DFT results

Crystal & Symmetry & Method & Re εr at 633 nm wavelength & Imaginary part of the dielectric constant at a wavelength of 633 nm \\
\hline
Y2CBi & R-3m & r2SCAN meta-GGA & 0.57 & 13 \\
LaPtZn intermetallic & P-62m, hexagonal & r2SCAN meta-GGA & -4.6 & 19 \\
YAg3Al intermetallic & P2_1/m, monoclinic & r2SCAN meta-GGA & -11 & 15 \\
Zr2TiRu5B2 & P4/mbm & r2SCAN meta-GGA & 19 & 24 \\
MgRuP (magnesium ruthenium phosphide) & P4/nmm, tetragonal & r2SCAN meta-GGA & 7.8 & 15 \\
ordered SrGa1.5Al0.5 & P-6m2, hexagonal & r2SCAN meta-GGA & -2.7 & 14 \\
Zr2N (zirconium nitride) & P4_2/mnm, tetragonal & r2SCAN meta-GGA & 2.6 & 14 \\
ordered Sr0.5Ca0.5LaSe2 & P2/m, monoclinic & r2SCAN+rVV10 & 1.2 & 2.4 \\
MgTiCo4 & F-43m & r2SCAN meta-GGA & -6.5 & 22 \\
La2Cu3In intermetallic & Fmmm, orthorhombic & r2SCAN meta-GGA & -8.5 & 9.1 \\
AmScSb & P4/nmm & r2SCAN+rVV10 & 6.2 & 8.7 \\
LaIrSb (lanthanum iridium antimonide) & Pnma, orthorhombic & r2SCAN meta-GGA & 4.0 & 12 \\
Ni2RhGe & Fmmm & r2SCAN meta-GGA & -0.74 & 32 \\
V3Mo2Pd intermetallic & P4/mmm, tetragonal & r2SCAN meta-GGA & -11 & 31 \\
ordered BaMg0.5Zn1.5Ge2 & P-4m2, tetragonal & r2SCAN meta-GGA & 9.3 & 17 \\
Au5Zn2 intermetallic & C2/c, monoclinic & r2SCAN meta-GGA & -20 & 8.0 \\
GdTc2P2 (gadolinium technetium phosphide) & I4/mmm, tetragonal & r2SCAN meta-GGA & 7.1 & 14 \\
MgZrRhCu intermetallic & F-43m, cubic & r2SCAN meta-GGA & 2.7 & 10 \\
SrCu5In intermetallic & I-4m2, tetragonal & r2SCAN meta-GGA & -13 & 11 \\
Pd6As & P4/mmm & r2SCAN meta-GGA & -6.0 & 18 \\
Pd7GaGe2 (palladium gallium germanide) & I4/mmm, tetragonal & r2SCAN meta-GGA & -9.0 & 20 \\
KIr4O8 (potassium iridium oxide) & I4/m, tetragonal & r2SCAN meta-GGA & 1.1 & 4.5 \\
La3Cu4P4 (lanthanum copper phosphide) & Immm, orthorhombic & r2SCAN meta-GGA & 7.9 & 17 \\
ScHf2Zr5 intermetallic & I4/mmm, tetragonal & r2SCAN meta-GGA & -5.7 & 17 \\
Sr3ZnO & Pm-3m & r2SCAN+rVV10 & 1.2 & 7.1 \\
FeNi9Ge2 (iron nickel germanide) & P4/mmm, tetragonal & r2SCAN meta-GGA & -15 & 30 \\
Np2Be4AlSi3 (neptunium beryllium aluminum silicide) & P-4m2, tetragonal & r2SCAN meta-GGA & 4.1 & 19 \\
Cr2SiB2 & Cmmm, orthorhombic & r2SCAN meta-GGA & 13 & 33 \\
Ba2Pd2Ag intermetallic & Immm, orthorhombic & r2SCAN meta-GGA & 2.4 & 13 \\
La8AuIn2 intermetallic & C2/m, monoclinic & r2SCAN meta-GGA & -8.4 & 24 \\
La2Cu3AgGa4 intermetallic & P-4m2, tetragonal & r2SCAN meta-GGA & -5.9 & 15 \\
La3Pt4Ga2 intermetallic & C2/m, monoclinic & r2SCAN meta-GGA & -2.3 & 13 \\